Simulation summary

Formula & Space group & System & Theory & Result \\
\hline
Li4Rh3CoO8 & P-1 & - & r2SCAN meta-GGA & largest local spin magnetic moment μ_spin 2.790 μ_B \\
ZrTiSi4 & F222 & -2.4% [100] uniaxial strain & DFT (PBEsol) & computed energy band gap 0.0 eV \\